Calculated properties

## silver antimony diselenide (AgSbSe2) (R-3m)
PBEsol results
volume: 22.7 Å³ per atom

## S2 Se1 Ti3 (Cm), under uniaxial strain of +1.6% in the [100] direction
GFN1-xTB (tight binding) results
density of states within about 0.2 eV of the Fermi level: 2.040 states/eV per atom

## Bi2 Mn1 S4, freestanding sheet
PBEsol results
electron affinity: 4.69 eV

## S3 Te3 Y4 (R3m), in the unit cell of Bi4S3Te3
PBE+D3(BJ) results
mean distance to the nearest neighbour: 2.883 Å
mean distance from the Y site to its 6 nearest neighbours: 2.911 Å

## cesium sodium lanthanum chloride (Cs2NaLaCl6) (Fm-3m), in the unit cell of Cs2NaInCl6
HSE06@PBE results
calculated band gap: 6.73 eV

## Hf1 O5 W1 (Cc)
WC results
remark: doubtful
hole mass (harmonic mean over directions): 3.563 m_e

## Bi2 Br1 Cd2 I1 S4 (Cm), (001) in-plane biaxial strain of +3.6%, no out-of-plane cell relaxation
PBEsol results
mean electron effective mass: 0.31 electron masses

## wurtzite cadmium(II) telluride, (0001) plane strained biaxially by +1.6%
PBEsol results
strain normal to the (0001) plane: -1.224 %

## In1 La2 O6 Sc1 (P2_1/c), +1.12% [010]/[001] shear strain
PBE results
energy relative to the unstrained cell: 0.350 meV/atom
shear stress: 0.717 GPa

## Al1 Ga2 N5 Sc2 (R3m)
SevenNet-0 (machine-learned potential) results
formation energy: -1.03 eV per atom

## Al5 Ga1 N6 (P31m), under uniaxial strain of -1.5% in the [0001] direction
HSE06@PBE results
calculated smallest direct gap: 5.122 eV

## cubic barium metatitanate (Pm-3m), under uniaxial strain of +0.5% in the [110] direction
PBE0 results
calculated smallest direct gap: 3.901 eV
measured: unstrained BaTiO3 (Pm-3m): band gap = 3.41 eV (thermal gap from high-temperature equilibrium conductivity (above 600 C), conductivity minimum vs PO2)

## Cd1 H6 Zr1 (R-3m)
SevenNet-l3i5 (machine-learned potential) results
elastic constant C44: 19.81 GPa
Poisson's ratio (Hill average): 0.390
longitudinal speed of sound in a polycrystal: 5.297 km/s
transverse speed of sound in a polycrystal: 2.253 km/s
elastic Debye temperature: 377.1 K

## Mg2 O5 Zn3 (R3m)
SevenNet-0 (machine-learned potential) results
elastic constant C44: 34.97 GPa
Poisson's ratio (Hill average): 0.350
longitudinal speed of sound in a polycrystal: 6.361 km/s
transverse speed of sound in a polycrystal: 3.052 km/s
elastic Debye temperature: 441.8 K

## O6 Sn1 Sr2 Ti1 (Fm-3m)
SevenNet-0 (machine-learned potential) results
formation energy: -2.71 eV per atom

## InBSb2 (P3m1), at 3 GPa
r2SCAN+SOC results
calculated band gap: 0.00 eV